Computed values

Ti3Ru (Immm, No. 71); GGA-PBEsol; calculated band gap: 0.0 eV
C6H12N2Te4Sn (C2/c); rVV10; density: 3.305 g/cm³; mean distance to the nearest neighbour: 1.377 Å; lattice constant a: 10.30 Å; lattice constant b: 11.40 Å; lattice constant c: 13.37 Å; β of the conventional cell: 108.5 °
CaFe2O4-type NaTi2O4; AM05; net moment: 0.1 μB per atom
HgZn5S5Se (P3m1, No. 156), uniaxially strained by -0.8% along [0001]; Stillinger-Weber (force field); volume: 21 Å³ per atom
ordered Y3Sc0.5Ga0.5N4 (P2/m, No. 10); PET-OMAD-S (machine-learned potential); energy of formation: -1.6 eV per atom
ordered AlP0.75As0.25 (R3m, No. 160); GGA-PBEsol; hole mass (harmonic mean over directions): 0.337 m_e; shear modulus (Hill average): 44.08 GPa; Young's modulus (Hill average): 112.3 GPa; elastic constant C11: 150.4 GPa; elastic constant C12: 53.95 GPa
U2Rh2Sn (P4/mbm); GGA-PBEsol; net moment: 0.4 μB per atom
CuFeBr2I2 (P1, No. 1), (010) in-plane biaxial strain of -2%; HSE (remark: doubtful); mean electron mass: 6.44 electron masses
C7H3F2N (P21/m), at 3 GPa; r²SCAN+D3(BJ); longest distance from N to its first shell of neighbours: 1.156 Å; change in volume: -14.22 %
Hf5Zn3 (P4/mmm), -3% biaxial strain in the (001) plane; r²SCAN (remark: doubtful); energy relative to the unstrained cell: 11.86 meV/atom
SnZn2SeS2 (C2/m), on the lattice of SnNi2SeS2; r²SCAN; calculated band gap: 0.0 eV
W2MoSe4Te2 (P3m1, No. 156), +1.5% equibiaxial strain in (0001), other strain components zero; HSE06+D3; calculated band gap: 1.2 eV
MgCo2F6 (P-31m, No. 162); r²SCAN (remark: doubtful: it relaxed to a cell whose proportions differ from the given one's by over 8%); energy of formation: -2.8 eV per atom
Cr3Ge (Pm-3n), -0.5% uniaxial strain along [111]; GGA-PBEsol; density of states within about 0.2 eV of the Fermi level: 0.748 states/eV per atom; energy relative to the unstrained cell: 0.388 meV/atom; uniaxial stress, positive in tension: -1.713 GPa
VTa8 (I4/mmm, No. 139); PET-OMat-S (machine-learned potential); energy of formation: 0.0 eV per atom
HfRhCoGa (F-43m); SevenNet-l3i5 (machine-learned potential); energy of formation: -0.7 eV per atom
MnFe7 (Fm-3m, No. 225); HSE12s; volume: 14 Å³ per atom
Li2SnO3 (Cmc21); MACE-MPA-0 (machine-learned potential); volume: 12 Å³ per atom
CrAu3 (I4/mmm, No. 139); GGA-PBEsol (remark: doubtful); magnetocrystalline anisotropy (positive for an easy axis): 0.394 meV/atom; magnetocrystalline anisotropy per volume (positive for an easy axis): 3.866 MJ/m³
carbon dioxide (CO2) (Cc, No. 9); RPA@r²SCAN; energy of formation: -0.8 eV per atom
lanthanum disilicate (La2Si2O7) (P21, No. 4); r²SCAN+D3(BJ); mean electron mass: 1.31 electron masses
CaRu2BPb2 (P4/mmm, No. 123); GGA-PBEsol; energy of formation: -0.1 eV per atom
cubic Hf3N4 (I-43d), -1.5% biaxial strain in the (110) plane; GGA-PBEsol; calculated band gap: 1.0 eV [measured: unstrained Hf3N4 (cubic Th3P4 type, I-43d): band gap = 1.8 eV (nearly direct; spectroscopy combined with theory, soft X-ray spectroscopy)]
Mo2RuNiSi2 (Ima2, No. 46); PBEsol+DMFT; largest lasting moment of a d shell in the paramagnet: 0.420 μB; largest instantaneous moment of a d shell: 1.836 μB; mass enhancement of the quasiparticles: 1.222
USbBi (P4/nmm, No. 129); LDA (VWN); net moment: 0.0 μB per atom
Li2TlAsS4 (I-42m, No. 121), (100) in-plane biaxial strain of +1.5%; HSE; calculated smallest direct gap: 2.581 eV; median energy of the optical transitions: 6.786 eV; energy relative to the unstrained cell: 1.108 meV/atom; mean in-plane stress, positive in tension: 0.572 GPa
ordered YIn0.75Ga0.25O3 (P-1, No. 2); HSE; calculated smallest direct gap: 4.413 eV
Cd4ScAlO7 (P63/mmc); GGA-PBEsol; energy of formation: -1.9 eV per atom
MgZn3Se2Te2 (Cmmm); BEEF-vdW; reflectance at 589 nm: 40.78 %; refractive index at 589 nm: 4.239; extinction coefficient at 589 nm: 1.091; refractive index at 193 nm: 1.411; extinction coefficient at 193 nm: 1.744
RbTmO2 (R-3m, No. 166); HSEsol; largest spin moment on one atom: 1.943 μB
Nb3B4 (Immm), +1% biaxial strain in the (100) plane; HSE12s; calculated band gap: 0.0 eV [measured: unstrained Nb3B4 (Immm): band gap = 0 eV (metallic, no gap)]
Ba4Ti3Se10 (I4/mmm, No. 139); SevenNet-l3i5 (machine-learned potential); energy of formation: -1.5 eV per atom